Computed values

Calculations on a freestanding Hf<sub>0.5</sub>Zr<sub>0.5</sub>O<sub>2</sub> membrane with (010) faces and 2 cation layers, derived from the polar oIII polymorph (Pca2_1) (polarization along c, alternating Hf and Zr planes, 2 O per 27 Å² cell on each surface replaced by 2 F each) with r2SCAN+rVV10 (remark: not checked against measurements; it may have no barrier to the lower form; only metastable) yield a cation sublattice layer spacing L1–L2 (L1 at the surface, both faces averaged) of 2.351 Å. With r2SCAN+rVV10, we obtain for a free-standing (101) film of 8 cation layers cut from polar orthorhombic (Pca21) ZrO2 (polar axis c, with 3 H2O taken up on each face per 37 Å² cell) (remark: not checked against measurements; it may have no barrier to the lower form; only metastable) a distance between cation planes 1 and 2, counting from the positively polarised side of 1.658 Å, a distance between cation planes 2 and 3, counting from the positively polarised side of 1.871 Å, a distance between cation planes 3 and 4, counting from the positively polarised side of 1.848 Å, a distance between cation planes 4 and 5, counting from the positively polarised side of 1.846 Å, a distance between cation planes 5 and 6, counting from the positively polarised side of 1.855 Å and a distance between cation planes 6 and 7, counting from the positively polarised side of 1.832 Å. With r2SCAN+rVV10, we obtain for an isolated slab with 8 metal-atom layers built from bulk P21/c HfO<sub>2</sub> in the (-101) orientation (O-to-N exchange at 3:2, 1× per face per 35 Å² cell) (remark: not checked against measurements) a cation sublattice layer spacing L1–L2 (L1 at the surface, both faces averaged) of 1.590 Å, a cation sublattice layer spacing L2–L3 (L1 at the surface, both faces averaged) of 1.916 Å, a cation sublattice layer spacing L3–L4 (L1 at the surface, both faces averaged) of 2.056 Å and a cation sublattice layer spacing L4–L5 (L1 at the surface, both faces averaged) of 1.962 Å. Calculations on a free-standing brookite TiO<sub>2</sub> nanosheet with (210) faces and 5 cation layers (orientation given in the axes of a 9.2 × 5.4 × 5.1 Å cell, both faces clean) with r2SCAN+rVV10 (remark: not checked against measurements) yield a cation sublattice layer spacing L1–L2 (L1 at the surface, both faces averaged) of 3.497 Å and a cation sublattice layer spacing L2–L3 (L1 at the surface, both faces averaged) of 3.481 Å. Calculations on a wurtzite ZnO (0001) slab model (space group P63mc, 4 cation layers, no substrate) (2×2 cell (36 Å²), adsorbed ion pairs at 2 per cell, F⁻ on the positive face, H⁺ on the negative face) with r2SCAN+rVV10 (remark: not checked against measurements) yield a distance between cation planes 1 and 2, counting from the positively polarised side of 2.603 Å, a distance between cation planes 2 and 3, counting from the positively polarised side of 2.604 Å and a distance between cation planes 3 and 4, counting from the positively polarised side of 2.615 Å. Calculations on a wurtzite GaN (10-10) slab model (space group P63mc, 6 cation layers, no substrate) (double-sided adsorption, 2 HF per side per (2×1) cell of 33 Å²) with r2SCAN+rVV10 (remark: not checked against measurements) yield a cation sublattice layer spacing L1–L2 (L1 at the surface, both faces averaged) of 2.760 Å, a cation sublattice layer spacing L2–L3 (L1 at the surface, both faces averaged) of 2.756 Å and a cation sublattice layer spacing L3–L4 (L1 at the surface, both faces averaged) of 2.755 Å. With r2SCAN+rVV10, we obtain for a free-standing (01-12)-cut membrane of corundum-structured Ga<sub>2</sub>O<sub>3</sub> (R-3c) comprising 8 cationic layers (reference cell for hkl: 5.0 × 5.0 × 13.4 Å, adsorbate loading per face: 3 H<sub>2</sub>O per 27 Å²) (remark: not checked against measurements) a cation sublattice layer spacing L1–L2 (L1 at the surface, both faces averaged) of 1.633 Å, a cation sublattice layer spacing L2–L3 (L1 at the surface, both faces averaged) of 2.072 Å, a cation sublattice layer spacing L3–L4 (L1 at the surface, both faces averaged) of 1.536 Å and a cation sublattice layer spacing L4–L5 (L1 at the surface, both faces averaged) of 2.098 Å. With r2SCAN+rVV10, we obtain for a free-standing (001) film of 7 cation layers cut from rutile (P42/mnm) SnO2 (bare) (remark: not checked against measurements) a cation sublattice layer spacing L1–L2 (L1 at the surface, both faces averaged) of 1.304 Å, a cation sublattice layer spacing L2–L3 (L1 at the surface, both faces averaged) of 1.763 Å and a cation sublattice layer spacing L3–L4 (L1 at the surface, both faces averaged) of 1.559 Å. Calculations on a free-standing (11-20) film of 6 cation layers cut from α (corundum, R-3c) Al2O3 (indexed on a 4.8 × 4.8 × 13.0 Å cell, with 1 H2O taken up on each face per 36 Å² cell) with r2SCAN+rVV10 (remark: not checked against measurements) yield a cation sublattice layer spacing L1–L2 (L1 at the surface, both faces averaged) of 2.365 Å, a cation sublattice layer spacing L2–L3 (L1 at the surface, both faces averaged) of 2.375 Å and a cation sublattice layer spacing L3–L4 (L1 at the surface, both faces averaged) of 2.376 Å.